Calculated properties

r²SCAN predicts that SrNi4Sn6 (I-42m) has an interband part of Im ε(ω) at a photon energy of 3 eV of 15 and an interband part of Im ε(ω) at a photon energy of 5 eV of 6.9.

r2SCAN+rVV10 predicts that Y₈CTe₃S₃ (R3̄m) has an interband part of Im ε(ω) at a photon energy of 0.5 eV of 13, an interband part of Im ε(ω) at a photon energy of 0.75 eV of 23, an interband part of Im ε(ω) at a photon energy of 1 eV of 22, an interband part of Im ε(ω) at a photon energy of 1.25 eV of 16, an interband part of Im ε(ω) at a photon energy of 1.5 eV of 11 and an interband part of Im ε(ω) at a photon energy of 2 eV of 8.3.

r²SCAN gives Au₆Sr₂Si₃ (P6̄2m) an interband part of Im ε(ω) at a photon energy of 3 eV of 8.2 and an interband part of Im ε(ω) at a photon energy of 5 eV of 5.6.

r²SCAN gives HfRh5Al4 (P4/mmm) an interband part of Im ε(ω) at a photon energy of 3 eV of 12 and an interband part of Im ε(ω) at a photon energy of 5 eV of 7.2.

r²SCAN predicts that AuRh₆Sc₅ (Immm) has an interband part of Im ε(ω) at a photon energy of 0.5 eV of 55, an interband part of Im ε(ω) at a photon energy of 0.75 eV of 42, an interband part of Im ε(ω) at a photon energy of 1 eV of 40, an interband part of Im ε(ω) at a photon energy of 1.25 eV of 36, an interband part of Im ε(ω) at a photon energy of 1.5 eV of 27 and an interband part of Im ε(ω) at a photon energy of 2 eV of 14.

r²SCAN gives AuPd₆Ba₂P (C2/m) an interband part of Im ε(ω) at a photon energy of 0.5 eV of 28, an interband part of Im ε(ω) at a photon energy of 0.75 eV of 17, an interband part of Im ε(ω) at a photon energy of 1 eV of 22, an interband part of Im ε(ω) at a photon energy of 1.25 eV of 22, an interband part of Im ε(ω) at a photon energy of 1.5 eV of 22 and an interband part of Im ε(ω) at a photon energy of 2 eV of 18.

r2SCAN+rVV10 predicts that BaCuAl (P4/nmm) has an interband part of Im ε(ω) at a photon energy of 3 eV of 8.8 and an interband part of Im ε(ω) at a photon energy of 5 eV of 4.2.

r2SCAN+rVV10 predicts that Bi₂In (P2₁/m) has an interband part of Im ε(ω) at a photon energy of 3 eV of 16 and an interband part of Im ε(ω) at a photon energy of 5 eV of 5.0.

r²SCAN predicts that Ni₄CaSbP₂ (P4/mmm) has an interband part of Im ε(ω) at a photon energy of 0.5 eV of 54, an interband part of Im ε(ω) at a photon energy of 0.75 eV of 28, an interband part of Im ε(ω) at a photon energy of 1 eV of 20, an interband part of Im ε(ω) at a photon energy of 1.25 eV of 16, an interband part of Im ε(ω) at a photon energy of 1.5 eV of 11 and an interband part of Im ε(ω) at a photon energy of 2 eV of 12.

r²SCAN predicts that Sn₂In₃Ba (C2/m) has an interband part of Im ε(ω) at a photon energy of 0.5 eV of 47, an interband part of Im ε(ω) at a photon energy of 0.75 eV of 38, an interband part of Im ε(ω) at a photon energy of 1 eV of 39, an interband part of Im ε(ω) at a photon energy of 1.25 eV of 36, an interband part of Im ε(ω) at a photon energy of 1.5 eV of 33 and an interband part of Im ε(ω) at a photon energy of 2 eV of 28.

r²SCAN gives GaRu₃Ta₂ (P4/mmm) an interband part of Im ε(ω) at a photon energy of 0.5 eV of 31, an interband part of Im ε(ω) at a photon energy of 0.75 eV of 22, an interband part of Im ε(ω) at a photon energy of 1 eV of 18, an interband part of Im ε(ω) at a photon energy of 1.25 eV of 21, an interband part of Im ε(ω) at a photon energy of 1.5 eV of 21 and an interband part of Im ε(ω) at a photon energy of 2 eV of 21.

r²SCAN predicts that CuPt₃Y₂Ge₄ (P4̄m2) has an interband part of Im ε(ω) at a photon energy of 3 eV of 11 and an interband part of Im ε(ω) at a photon energy of 5 eV of 7.9.

r2SCAN+rVV10 predicts that Bi₂CuLa (P4/nmm) has an interband part of Im ε(ω) at a photon energy of 3 eV of 17 and an interband part of Im ε(ω) at a photon energy of 5 eV of 9.0.

r²SCAN predicts that Zn₂Y₃Si₃ (Cmcm) has an interband part of Im ε(ω) at a photon energy of 0.5 eV of 51, an interband part of Im ε(ω) at a photon energy of 0.75 eV of 40, an interband part of Im ε(ω) at a photon energy of 1 eV of 22, an interband part of Im ε(ω) at a photon energy of 1.25 eV of 15, an interband part of Im ε(ω) at a photon energy of 1.5 eV of 15 and an interband part of Im ε(ω) at a photon energy of 2 eV of 15.

r²SCAN gives Mg₆SrGe₂ (P4/mmm) an interband part of Im ε(ω) at a photon energy of 3 eV of 11 and an interband part of Im ε(ω) at a photon energy of 5 eV of 2.8.

r²SCAN gives Au₈Mg (I4/mmm) an interband part of Im ε(ω) at a photon energy of 0.5 eV of 93, an interband part of Im ε(ω) at a photon energy of 0.75 eV of 26, an interband part of Im ε(ω) at a photon energy of 1 eV of 13, an interband part of Im ε(ω) at a photon energy of 1.25 eV of 8.2, an interband part of Im ε(ω) at a photon energy of 1.5 eV of 5.4 and an interband part of Im ε(ω) at a photon energy of 2 eV of 3.1.

r²SCAN predicts that AlAg₃Ca₄ (Pmm2) has an interband part of Im ε(ω) at a photon energy of 3 eV of 3.3 and an interband part of Im ε(ω) at a photon energy of 5 eV of 3.2.

r²SCAN gives AlGa₈Sc₂ (P4/mmm) an interband part of Im ε(ω) at a photon energy of 3 eV of 15 and an interband part of Im ε(ω) at a photon energy of 5 eV of 7.3.

r²SCAN predicts that ScRh6Al5 (Cmmm) has an interband part of Im ε(ω) at a photon energy of 0.5 eV of 20, an interband part of Im ε(ω) at a photon energy of 0.75 eV of 26, an interband part of Im ε(ω) at a photon energy of 1 eV of 25, an interband part of Im ε(ω) at a photon energy of 1.25 eV of 24, an interband part of Im ε(ω) at a photon energy of 1.5 eV of 22 and an interband part of Im ε(ω) at a photon energy of 2 eV of 16.

r²SCAN gives Y₄P₃Te (P6₃/mmc) an interband part of Im ε(ω) at a photon energy of 3 eV of 9.9 and an interband part of Im ε(ω) at a photon energy of 5 eV of 8.7.

r²SCAN gives Al₂Ir₂Mg (P4/mbm) an interband part of Im ε(ω) at a photon energy of 3 eV of 7.8 and an interband part of Im ε(ω) at a photon energy of 5 eV of 9.1.

r²SCAN gives Ti4InAsN2 (P-6m2) an interband part of Im ε(ω) at a photon energy of 3 eV of 14 and an interband part of Im ε(ω) at a photon energy of 5 eV of 9.2.

r²SCAN predicts that Sn₂Mn₆CN (P4/mmm) has an interband part of Im ε(ω) at a photon energy of 0.5 eV of 44, an interband part of Im ε(ω) at a photon energy of 0.75 eV of 41, an interband part of Im ε(ω) at a photon energy of 1 eV of 30, an interband part of Im ε(ω) at a photon energy of 1.25 eV of 28, an interband part of Im ε(ω) at a photon energy of 1.5 eV of 24 and an interband part of Im ε(ω) at a photon energy of 2 eV of 16.

r2SCAN+rVV10 gives 1T-CoTe₂ an interband part of Im ε(ω) at a photon energy of 0.5 eV of 21, an interband part of Im ε(ω) at a photon energy of 0.75 eV of 25, an interband part of Im ε(ω) at a photon energy of 1 eV of 28, an interband part of Im ε(ω) at a photon energy of 1.25 eV of 24, an interband part of Im ε(ω) at a photon energy of 1.5 eV of 16 and an interband part of Im ε(ω) at a photon energy of 2 eV of 21.

r²SCAN gives Zn₂Ag₄Ca₃ (C2/m) an interband part of Im ε(ω) at a photon energy of 0.5 eV of 90, an interband part of Im ε(ω) at a photon energy of 0.75 eV of 40, an interband part of Im ε(ω) at a photon energy of 1 eV of 25, an interband part of Im ε(ω) at a photon energy of 1.25 eV of 19, an interband part of Im ε(ω) at a photon energy of 1.5 eV of 17 and an interband part of Im ε(ω) at a photon energy of 2 eV of 11.

r²SCAN gives Pt₃BaGe₃ (Pm3̄n) an interband part of Im ε(ω) at a photon energy of 0.5 eV of 100, an interband part of Im ε(ω) at a photon energy of 0.75 eV of 58, an interband part of Im ε(ω) at a photon energy of 1 eV of 40, an interband part of Im ε(ω) at a photon energy of 1.25 eV of 33, an interband part of Im ε(ω) at a photon energy of 1.5 eV of 19 and an interband part of Im ε(ω) at a photon energy of 2 eV of 11.

r²SCAN gives Al₃La₃Si₂ (Cmcm) an interband part of Im ε(ω) at a photon energy of 3 eV of 14 and an interband part of Im ε(ω) at a photon energy of 5 eV of 8.5.

r²SCAN gives Sc6SiAs2Se3 (C2/m) an interband part of Im ε(ω) at a photon energy of 0.5 eV of 1.7, an interband part of Im ε(ω) at a photon energy of 0.75 eV of 1.1, an interband part of Im ε(ω) at a photon energy of 1 eV of 3.0, an interband part of Im ε(ω) at a photon energy of 1.25 eV of 5.6, an interband part of Im ε(ω) at a photon energy of 1.5 eV of 7.1 and an interband part of Im ε(ω) at a photon energy of 2 eV of 10.

r2SCAN+rVV10 predicts that PtLa₄AsS₂ (P2/m) has an interband part of Im ε(ω) at a photon energy of 0.5 eV of 36, an interband part of Im ε(ω) at a photon energy of 0.75 eV of 23, an interband part of Im ε(ω) at a photon energy of 1 eV of 13, an interband part of Im ε(ω) at a photon energy of 1.25 eV of 8.9, an interband part of Im ε(ω) at a photon energy of 1.5 eV of 7.9 and an interband part of Im ε(ω) at a photon energy of 2 eV of 3.5.

r²SCAN predicts that Zr3Cu4Sn2 (P-62m) has an interband part of Im ε(ω) at a photon energy of 3 eV of 13 and an interband part of Im ε(ω) at a photon energy of 5 eV of 11.

r²SCAN predicts that Al₇CuY₂ (P4mm) has an interband part of Im ε(ω) at a photon energy of 3 eV of 22 and an interband part of Im ε(ω) at a photon energy of 5 eV of 6.1.

r²SCAN predicts that V₂NbB₆ (P6/mmm) has an interband part of Im ε(ω) at a photon energy of 0.5 eV of 59, an interband part of Im ε(ω) at a photon energy of 0.75 eV of 56, an interband part of Im ε(ω) at a photon energy of 1 eV of 45, an interband part of Im ε(ω) at a photon energy of 1.25 eV of 30, an interband part of Im ε(ω) at a photon energy of 1.5 eV of 22 and an interband part of Im ε(ω) at a photon energy of 2 eV of 17.